Calculated properties

one additional H atom incorporated in an amorphous Cu$_{50}$Zr$_{50}$ matrix, mean of the supercells, without zero-point correction; RPBE on rescaled r2SCAN geometries (remark: the same calculation in r2SCAN missed its lab check on diffusion barriers; for H in metallic glasses such barriers are mostly above the measured ones; a learned potential made the glass); per-atom permeation barrier relative to gaseous H$_{2}$: -0.16 eV; activation energy of the diffusion coefficient: 0.54 eV
one additional C atom incorporated in an amorphous TaN matrix, in one cell, at the highest saddle of the easiest endless path, with nearby atoms N 1.37, Ta 2.04, Ta 2.26, Ta 2.27 Å away, without zero-point energy; RPBE on rescaled r2SCAN geometries (remark: not checked against measurements; for H in metallic glasses such barriers are mostly above the measured ones; a learned potential made the glass); activation energy of permeation (per atom, from diamond): 3.34 eV; activation energy of the diffusion coefficient: 3.44 eV
one additional Cl atom incorporated in an amorphous Ta$_{2}$N matrix, in one cell, at the highest saddle of the easiest endless path, with nearby atoms Ta 2.37, Ta 2.37, Ta 2.37, Ta 2.38, Ta 2.63, Ta 2.78 Å away, without zero-point energy; PBEsol on rescaled r2SCAN geometries (remark: not checked against measurements; a cell of the glass isn't fully settled; for H in metallic glasses such barriers are mostly above the measured ones; a learned potential made the glass); per-atom permeation barrier relative to gaseous Cl$_{2}$: 2.54 eV; activation energy of the diffusion coefficient: 3.39 eV
one additional H atom incorporated in an amorphous Ti$_{60}$Ni$_{40}$ matrix, in one cell, at the highest saddle of the easiest endless path, with nearby atoms Ni 1.59, Ti 1.87, Ti 1.97, Ti 1.97 Å away, without zero-point energy; PBEsol on rescaled r2SCAN geometries (remark: the same calculation in r2SCAN missed its lab check on diffusion barriers; for H in metallic glasses such barriers are mostly above the measured ones; a learned potential made the glass); per-atom permeation barrier relative to gaseous H$_{2}$: -0.25 eV; activation energy of the diffusion coefficient: 0.59 eV
one additional F atom incorporated in an amorphous Ti$_{35}$Al$_{15}$N$_{50}$ matrix, in one cell, at the highest saddle of the easiest endless path, with nearby atoms Ti 1.91, Al 1.93, Ti 2.41 Å away, without zero-point energy; RPBE on rescaled r2SCAN geometries (remark: not checked against measurements; the glass itself settled at a saddle, which makes this unsure; for H in metallic glasses such barriers are mostly above the measured ones; a learned potential made the glass); per-atom permeation barrier relative to gaseous F$_{2}$: -2.02 eV; activation energy of the diffusion coefficient: 2.35 eV
one additional F atom incorporated in an amorphous Ti$_{37}$Al$_{27}$C$_{36}$ matrix, in one cell, at the highest saddle of the easiest endless path, with nearby atoms Al 1.78, Ti 2.06, Al 2.21 Å away, without zero-point energy; r2SCAN meta-GGA (remark: not checked against measurements; for H in metallic glasses such barriers are mostly above the measured ones; a learned potential made the glass); per-atom permeation barrier relative to gaseous F$_{2}$: -2.55 eV
one additional O atom incorporated in an amorphous W$_{2}$N matrix, single cell, highest saddle point on the lowest-barrier percolation path, W neighbors at 1.96, 2.03 and 2.05 Å, no ZPE correction; r2SCAN meta-GGA (remark: not checked against measurements; a cell of the glass isn't fully settled; one hop may have a higher saddle; for H in metallic glasses such barriers are mostly above the measured ones; a learned potential made the glass); per-atom activation energy of the permeation coefficient with spin-triplet O$_{2}$ gas as the reference: -0.92 eV; activation energy of the diffusion coefficient: 2.04 eV
one additional C atom incorporated in an amorphous Ta$_{36}$Si$_{14}$N$_{50}$ matrix, in one cell, at the highest saddle of the easiest endless path, with nearby atoms Si 1.84, Ta 2.03, Ta 2.11, Ta 2.37 Å away, without zero-point energy; RPBE on rescaled r2SCAN geometries (remark: not checked against measurements; for H in metallic glasses such barriers are mostly above the measured ones; a learned potential made the glass); activation energy of permeation (per atom, from diamond): 2.61 eV; activation energy of the diffusion coefficient: 2.47 eV
one additional C atom incorporated in an amorphous WSi$_{2}$ matrix, in one cell, at the highest saddle of the easiest endless path, with nearby atoms Si 1.84, W 1.97, W 2.18, W 2.45 Å away, without zero-point energy; r2SCAN meta-GGA (remark: not checked against measurements; a cell of the glass isn't fully settled; for H in metallic glasses such barriers are mostly above the measured ones; a learned potential made the glass); activation energy of permeation (per atom, from diamond): 2.54 eV; activation energy of the diffusion coefficient: 2.52 eV
one additional N atom incorporated in an amorphous WN matrix, in one cell, at the highest saddle of the easiest endless path, with nearby atoms W 1.95, W 2.01, W 2.08, N 2.16, W 2.26 Å away, without zero-point energy; RPBE on rescaled r2SCAN geometries (remark: not checked against measurements; a saddle's energy may be too low, if the glass itself settled; one hop may have a higher saddle; exchange with the host's own atoms wasn't searched, and may be easier; for H in metallic glasses such barriers are mostly above the measured ones; a learned potential made the glass); per-atom permeation barrier relative to gaseous N$_{2}$: 2.53 eV; activation energy of the diffusion coefficient: 2.62 eV
one additional O atom incorporated in an amorphous W$_{2}$C matrix, in one cell, at the highest saddle of the easiest endless path, with nearby atoms W 1.97, W 2.02, C 2.15, W 2.19, W 2.37 Å away, without zero-point energy; r2SCAN meta-GGA (remark: not checked against measurements; an unconverged hop may be higher; for H in metallic glasses such barriers are mostly above the measured ones; a learned potential made the glass); per-atom activation energy of the permeation coefficient with spin-triplet O$_{2}$ gas as the reference: -0.07 eV; activation energy of the diffusion coefficient: 2.09 eV
one additional O atom incorporated in an amorphous Ta$_{50}$N$_{32}$O$_{18}$ matrix, single cell, highest saddle point on the lowest-barrier percolation path, Ta neighbors at 1.99, 2.02 and 2.08 Å, no ZPE correction; RPBE on rescaled r2SCAN geometries (remark: not checked against measurements; exchange with the host's own atoms wasn't searched, and may be easier; for H in metallic glasses such barriers are mostly above the measured ones; a learned potential made the glass); per-atom activation energy of the permeation coefficient with spin-triplet O$_{2}$ gas as the reference: -1.03 eV; activation energy of the diffusion coefficient: 2.65 eV